When melt-quenched amorphous Al16.4Hf11.1Zr10.7O48.8N13 is calculated with r²SCAN (remark: a learned potential made the glass), the static relative permittivity is 18.7.